{"compound": "Zr₂Ta", "space_group": "P6/mmm", "method": "r²SCAN", "remark": "without LO-TO splitting", "highest zone-center phonon frequency [cm-1]": 181}
{"compound": "ordered BeS₀.₂Se₀.₈", "space_group": "R3m", "method": "HSE06", "mean electron effective mass [m_e]": 0.34}
{"compound": "NaCuHgGeSSe3", "space_group": "P1", "system": "on the lattice of NaCuHgSnSSe3", "method": "PBEsol0", "computed smallest direct gap [eV]": 1.517}
{"compound": "Pb₂MgSSe₂", "space_group": "P3̄m1", "method": "PBEsol", "formation energy [eV/atom]": -0.76}
{"compound": "NbTaMg₄N₆", "space_group": "Cm", "system": "at 5 GPa", "method": "HSE06", "computed smallest direct gap [eV]": 2.853}
{"compound": "NiTe", "space_group": "R3̄m", "system": "+2% uniaxial strain along [1-100]", "method": "LDA", "lowest optical phonon at the zone centre (negative if imaginary) [cm⁻¹]": 83.30}
{"compound": "Ti₅NbC₃N₃", "space_group": "P4mm", "method": "PBEsol", "phonon-limited resistivity at 300 K [μΩ cm]": 21.3}
{"compound": "Al4CS2O2", "space_group": "Cmc21", "method": "MACE-MPA-0+D3(BJ) (machine-learned potential)", "formation energy [eV/atom]": -1.54}
{"compound": "ordered Cd₀.₇₅Zn₀.₂₅Te", "space_group": "Amm2", "system": "+3% uniaxial strain along [100]", "method": "PBEsol", "lowest optical phonon at the zone centre (negative if imaginary) [cm⁻¹]": 29.05}
{"compound": "InAg₂Ni", "space_group": "I4/mmm", "system": "on the lattice of AuAg2In", "method": "optB86b-vdW", "net magnetic moment [μB/atom]": 0.00}
{"compound": "ordered HgSe₀.₅Te₀.₅", "space_group": "R3m", "method": "PBEsol", "remark": "without LO-TO splitting", "highest zone-center phonon frequency [cm-1]": 167}
{"compound": "Cu₄SiGeSe₆", "space_group": "Cm", "method": "r²SCAN", "remark": "without LO-TO splitting", "highest zone-center phonon frequency [cm-1]": 413}
{"compound": "AuPd₂", "space_group": "Immm", "method": "PBEsol", "electron-phonon coupling constant λ": 0.241, "electrons' mean free path at 300 K [nm]": 14.69}
{"compound": "AlZr₂", "space_group": "P6₃/mmc", "system": "on the lattice of Ti2Al", "method": "PET-MAD-S 1.6 (machine-learned potential)", "lowest optical phonon at the zone centre (negative if imaginary) [cm⁻¹]": 81.59}
{"compound": "Zr₂SiAsTe₂", "space_group": "P4̄m2", "method": "r²SCAN+rVV10", "density of states within about 0.2 eV of the Fermi level [states/eV per atom]": 0.232}
{"compound": "NbSi₂", "space_group": "Cmcm", "method": "rev-vdW-DF2", "density of states within about 0.2 eV of the Fermi level [states/eV per atom]": 0.414}
{"compound": "InAl2BN4", "space_group": "P-42m", "system": "+3.6% uniaxial strain along [001]", "method": "PBEsol", "remark": "without LO-TO splitting", "highest zone-center phonon frequency [cm-1]": 729}
{"compound": "GaB₄As₄Sb", "space_group": "Imm2", "method": "RPA@r²SCAN", "formation energy [eV/atom]": -0.01}
{"compound": "CaN₂Cl₂", "space_group": "C2/m", "system": "+2.4% biaxial strain in the (001) plane, other dimensions held", "method": "rVV10", "lowest optical phonon at the zone centre (negative if imaginary) [cm⁻¹]": 32.34}
{"compound": "Mo₂TiWS₈", "space_group": "P6̄m2", "method": "rVV10", "remark": "without LO-TO splitting", "highest zone-center phonon frequency [cm-1]": 435}
{"compound": "Li2MgCdAs2", "space_group": "P-4m2", "method": "MACE-MPA-0 (machine-learned potential)", "volume [Å³/atom]": 20.6}
{"compound": "Sn₄S₅", "space_group": "I4/m", "system": "+2.4% biaxial strain in the (110) plane, other dimensions held", "method": "LDA", "computed band gap [eV]": 0.00}
{"compound": "Si-III", "system": "+1% biaxial strain in the (111) plane, other dimensions held", "method": "LDA", "energy relative to the unstrained cell [meV/atom]": 2.363, "mean in-plane stress, positive in tension [GPa]": 2.129}
{"compound": "CdScInO4", "space_group": "Imma", "method": "PBEsol", "bulk modulus [GPa]": 146}